{"formula": "AuCuAg", "sg": "#156", "xc": "MACE-MPA-0 (machine-learned potential)", "second-order elastic constant C11 [GPa]": 160.2, "second-order elastic constant C12 [GPa]": 86.12, "second-order elastic constant C13 [GPa]": 66.81, "second-order elastic constant C33 [GPa]": 180.0, "second-order elastic constant C44 [GPa]": 19.76}
{"formula": "Li2GaF5", "sg": "#123", "xc": "HISS", "remark": "doubtful: the cell is unstable against strain in DFT", "second-order elastic constant C11 [GPa]": 64.31, "second-order elastic constant C12 [GPa]": 4.85, "second-order elastic constant C13 [GPa]": 4.34, "second-order elastic constant C33 [GPa]": 166.9, "second-order elastic constant C44 [GPa]": -85.02}
{"formula": "NaAuS2", "sg": "#127", "xc": "PET-MAD-S 1.6+D3(BJ) (machine-learned potential)", "second-order elastic constant C11 [GPa]": 37.71, "second-order elastic constant C12 [GPa]": 34.95, "second-order elastic constant C13 [GPa]": 14.14, "second-order elastic constant C33 [GPa]": 137.8, "second-order elastic constant C44 [GPa]": -0.64}
{"formula": "VNi2Si2", "sg": "I4/mmm", "xc": "MACE-MPA-0 (machine-learned potential)", "second-order elastic constant C11 [GPa]": 100.6, "second-order elastic constant C12 [GPa]": 146.8, "second-order elastic constant C13 [GPa]": 106.1, "second-order elastic constant C33 [GPa]": 269.5, "second-order elastic constant C44 [GPa]": 55.55}
{"formula": "Mn2Sn", "sg": "I4/mmm", "xc": "PET-OMat-S (machine-learned potential)", "second-order elastic constant C11 [GPa]": 54.68, "second-order elastic constant C12 [GPa]": 79.65, "second-order elastic constant C13 [GPa]": 27.79, "second-order elastic constant C33 [GPa]": 117.9, "second-order elastic constant C44 [GPa]": 51.91}
{"formula": "In7Sb2", "sg": "#162", "xc": "PET-OMat-S (machine-learned potential)", "second-order elastic constant C11 [GPa]": 45.27, "second-order elastic constant C12 [GPa]": 39.54, "second-order elastic constant C13 [GPa]": 29.04, "second-order elastic constant C33 [GPa]": 53.43, "second-order elastic constant C44 [GPa]": 1.91}
{"formula": "HfHgTe2", "sg": "#156", "xc": "PET-OMat-S (machine-learned potential)", "second-order elastic constant C11 [GPa]": 38.29, "second-order elastic constant C12 [GPa]": 6.60, "second-order elastic constant C13 [GPa]": 2.46, "second-order elastic constant C33 [GPa]": 6.60, "second-order elastic constant C44 [GPa]": -1.12}
{"formula": "Rh3As2", "sg": "#164", "xc": "GGA-PBEsol", "remark": "doubtful: the cell is unstable against strain in DFT", "second-order elastic constant C11 [GPa]": 193.2, "second-order elastic constant C12 [GPa]": 254.5, "second-order elastic constant C13 [GPa]": 151.4, "second-order elastic constant C33 [GPa]": 212.6, "second-order elastic constant C44 [GPa]": -48.93}
{"formula": "WGaAl2", "sg": "#139", "xc": "MACE-MPA-0 (machine-learned potential)", "remark": "doubtful: the cell is unstable against strain in DFT", "second-order elastic constant C11 [GPa]": 182.4, "second-order elastic constant C12 [GPa]": 183.9, "second-order elastic constant C13 [GPa]": 73.97, "second-order elastic constant C33 [GPa]": 356.5, "second-order elastic constant C44 [GPa]": 106.2}
{"formula": "CaZn3O4", "sg": "#160", "xc": "GGA-PBEsol", "remark": "doubtful: the cell is unstable against strain in DFT", "second-order elastic constant C11 [GPa]": 167.6, "second-order elastic constant C12 [GPa]": 105.4, "second-order elastic constant C13 [GPa]": 80.48, "second-order elastic constant C33 [GPa]": 210.4, "second-order elastic constant C44 [GPa]": -17.26}
{"formula": "MgZnCdSnSe4", "sg": "#82", "xc": "GGA-PBEsol", "remark": "doubtful: the cell is unstable against strain in DFT", "second-order elastic constant C11 [GPa]": 55.63, "second-order elastic constant C12 [GPa]": 42.15, "second-order elastic constant C13 [GPa]": 43.63, "second-order elastic constant C33 [GPa]": 58.42, "second-order elastic constant C44 [GPa]": -17.51}
{"formula": "NaLi3ZrSe4", "sg": "#215", "xc": "PET-OMat-S+D3(BJ) (machine-learned potential)", "second-order elastic constant C11 [GPa]": 40.31, "second-order elastic constant C12 [GPa]": 14.21, "second-order elastic constant C44 [GPa]": 0.14}
{"formula": "Na2PdO2", "sg": "#166", "xc": "GGA-PBEsol", "remark": "doubtful: the cell is unstable against strain in DFT", "second-order elastic constant C11 [GPa]": 29.30, "second-order elastic constant C12 [GPa]": 81.19, "second-order elastic constant C13 [GPa]": 9.80, "second-order elastic constant C33 [GPa]": 31.73, "second-order elastic constant C44 [GPa]": 1.45}
{"formula": "Ga3Al3N2Sb4", "sg": "#156", "xc": "GGA-PBEsol", "remark": "doubtful: the cell is unstable against strain in DFT", "second-order elastic constant C11 [GPa]": 30.93, "second-order elastic constant C12 [GPa]": 89.11, "second-order elastic constant C13 [GPa]": 42.64, "second-order elastic constant C33 [GPa]": 135.6, "second-order elastic constant C44 [GPa]": 22.51}
{"formula": "Ta2NbSi3C6", "sg": "#156", "xc": "MACE-MPA-0 (machine-learned potential)", "second-order elastic constant C11 [GPa]": 267.8, "second-order elastic constant C12 [GPa]": 147.0, "second-order elastic constant C13 [GPa]": 120.7, "second-order elastic constant C33 [GPa]": 275.3, "second-order elastic constant C44 [GPa]": -19.52}
{"formula": "NaLiAl2Se4", "sg": "#82", "xc": "PET-OMAD-S+D3(BJ) (machine-learned potential)", "remark": "doubtful: it relaxed to a cell whose proportions differ from the given one's by over 8%", "second-order elastic constant C11 [GPa]": 70.33, "second-order elastic constant C12 [GPa]": 29.55, "second-order elastic constant C13 [GPa]": 32.39, "second-order elastic constant C33 [GPa]": 25.66, "second-order elastic constant C44 [GPa]": 17.93}
{"formula": "NbSi5C6", "sg": "P3m1", "xc": "PET-OMAD-S (machine-learned potential)", "second-order elastic constant C11 [GPa]": 407.2, "second-order elastic constant C12 [GPa]": 104.8, "second-order elastic constant C13 [GPa]": 96.13, "second-order elastic constant C33 [GPa]": 458.8, "second-order elastic constant C44 [GPa]": -366.5}
{"formula": "In4Ga3N2As5", "sg": "R3m", "xc": "PET-OMAD-S (machine-learned potential)", "remark": "doubtful: the cell is unstable against strain in DFT", "second-order elastic constant C11 [GPa]": 40.69, "second-order elastic constant C12 [GPa]": 94.89, "second-order elastic constant C13 [GPa]": 44.51, "second-order elastic constant C33 [GPa]": 143.6, "second-order elastic constant C44 [GPa]": 24.30}
{"formula": "NiRuAl2", "sg": "#119", "xc": "MACE-MPA-0 (machine-learned potential)", "remark": "doubtful: the cell is unstable against strain in DFT", "second-order elastic constant C11 [GPa]": 186.3, "second-order elastic constant C12 [GPa]": 245.5, "second-order elastic constant C13 [GPa]": 120.8, "second-order elastic constant C33 [GPa]": 266.1, "second-order elastic constant C44 [GPa]": 72.98}
{"formula": "MgSn2S2Se", "sg": "#139", "xc": "PET-OMAD-S (machine-learned potential)", "remark": "doubtful: the cell is unstable against strain in DFT", "second-order elastic constant C11 [GPa]": 91.99, "second-order elastic constant C12 [GPa]": 55.88, "second-order elastic constant C13 [GPa]": 21.75, "second-order elastic constant C33 [GPa]": 97.44, "second-order elastic constant C44 [GPa]": -31.88}
{"formula": "Mo2CrS2Se4", "sg": "#156", "xc": "LDA+U", "remark": "not the ground state; doubtful", "second-order elastic constant C11 [GPa]": 191.5, "second-order elastic constant C12 [GPa]": 42.57, "second-order elastic constant C13 [GPa]": 12.41, "second-order elastic constant C33 [GPa]": 40.13, "second-order elastic constant C44 [GPa]": -24.89}
{"formula": "Rh2NiCu4", "sg": "I4/mmm", "xc": "GGA-PBEsol", "remark": "doubtful: the cell is unstable against strain in DFT", "second-order elastic constant C11 [GPa]": 164.9, "second-order elastic constant C12 [GPa]": 186.5, "second-order elastic constant C13 [GPa]": 163.0, "second-order elastic constant C33 [GPa]": 229.6, "second-order elastic constant C44 [GPa]": 111.2}
{"formula": "CsNaLiAs", "sg": "#160", "xc": "PET-OMAD-S+D3(BJ) (machine-learned potential)", "second-order elastic constant C11 [GPa]": 42.53, "second-order elastic constant C12 [GPa]": 6.51, "second-order elastic constant C13 [GPa]": 5.56, "second-order elastic constant C33 [GPa]": 28.09, "second-order elastic constant C44 [GPa]": -0.15}
{"formula": "FrCs2ScF6", "sg": "#87", "xc": "PET-MAD-S 1.6 (machine-learned potential)", "second-order elastic constant C11 [GPa]": 41.37, "second-order elastic constant C12 [GPa]": 20.23, "second-order elastic constant C13 [GPa]": 25.57, "second-order elastic constant C33 [GPa]": 69.99, "second-order elastic constant C44 [GPa]": -19.29, "maximum zone-centre phonon frequency ω_max of the modelled cell [1/cm]": 479.7}
{"formula": "KICl2", "sg": "R-3m", "xc": "PET-OMat-S (machine-learned potential)", "second-order elastic constant C11 [GPa]": 10.06, "second-order elastic constant C12 [GPa]": 13.03, "second-order elastic constant C13 [GPa]": 4.82, "second-order elastic constant C33 [GPa]": 4.24, "second-order elastic constant C44 [GPa]": 3.78}
{"formula": "CaCd5As4", "sg": "#164", "xc": "PET-MAD-S 1.6 (machine-learned potential)", "second-order elastic constant C11 [GPa]": 85.53, "second-order elastic constant C12 [GPa]": 53.02, "second-order elastic constant C13 [GPa]": 32.36, "second-order elastic constant C33 [GPa]": 88.11, "second-order elastic constant C44 [GPa]": 7.85}
{"formula": "AgNi2AlO4", "sg": "#121", "xc": "GGA-PBEsol", "remark": "doubtful: the cell is unstable against strain in DFT", "second-order elastic constant C11 [GPa]": 135.4, "second-order elastic constant C12 [GPa]": 236.5, "second-order elastic constant C13 [GPa]": 125.9, "second-order elastic constant C33 [GPa]": 135.1, "second-order elastic constant C44 [GPa]": 7.47}
{"formula": "Sn4ZnSe5", "sg": "I4", "xc": "PET-OMAD-S (machine-learned potential)", "second-order elastic constant C11 [GPa]": -2.39, "second-order elastic constant C12 [GPa]": 137.6, "second-order elastic constant C13 [GPa]": 11.29, "second-order elastic constant C33 [GPa]": 87.29, "second-order elastic constant C44 [GPa]": 6.88}
{"formula": "MoZn8", "sg": "#139", "xc": "PET-OMat-S (machine-learned potential)", "second-order elastic constant C11 [GPa]": 148.5, "second-order elastic constant C12 [GPa]": 65.37, "second-order elastic constant C13 [GPa]": 74.80, "second-order elastic constant C33 [GPa]": 128.9, "second-order elastic constant C44 [GPa]": 47.26}
{"formula": "TiNb7", "sg": "P4/mmm", "xc": "SevenNet-l3i5 (machine-learned potential)", "second-order elastic constant C11 [GPa]": 178.0, "second-order elastic constant C12 [GPa]": 179.7, "second-order elastic constant C13 [GPa]": 144.5, "second-order elastic constant C33 [GPa]": 206.5, "second-order elastic constant C44 [GPa]": -2.71}
{"formula": "La3In2", "sg": "I4/mmm", "xc": "GGA-PBEsol", "remark": "doubtful: the cell is unstable against strain in DFT", "second-order elastic constant C11 [GPa]": 16.68, "second-order elastic constant C12 [GPa]": 73.48, "second-order elastic constant C13 [GPa]": 33.84, "second-order elastic constant C33 [GPa]": 33.35, "second-order elastic constant C44 [GPa]": 7.53}
{"formula": "AuSn2In", "sg": "#119", "xc": "PET-OMat-S (machine-learned potential)", "remark": "doubtful: the cell is unstable against strain in DFT", "second-order elastic constant C11 [GPa]": 32.56, "second-order elastic constant C12 [GPa]": 68.83, "second-order elastic constant C13 [GPa]": 38.85, "second-order elastic constant C33 [GPa]": 50.57, "second-order elastic constant C44 [GPa]": -7.23}